Calculated properties

At the MGGAC level, rhombohedral MoSSc2 (space group R-3m) shows a net magnetic moment μ of 0.40 Bohr magnetons per atom.
According to WC, cubic F6MoSr (space group Fm-3m) has a net magnetic moment μ of 0.25 Bohr magnetons per atom.
At the DFT (LDA) level, rhombohedral GaInNiO6Sc (space group R3) shows a net magnetic moment μ of 0.10 Bohr magnetons per atom.
According to DFT (LDA), tetragonal Co4NbW2 (space group I4mm) (in the NbW2Mo4 lattice) has a net magnetic moment μ of 0.91 Bohr magnetons per atom.